With r2SCAN meta-GGA, we obtain for tetragonal Mn2BeB2 (P4/mbm) a theoretical density of 6.10 g/cm³, a cohesive energy of 4.93 eV per atom and a density of states at the Fermi level of 0.042 per eV per atom. Calculations on monoclinic La2ZnRhO6 (P21/c) with r2SCAN meta-GGA yield a theoretical density of 7.23 g/cm³, a ΔE vs. competing phases of -10 meV per atom and a cohesive energy of 5.69 eV per atom.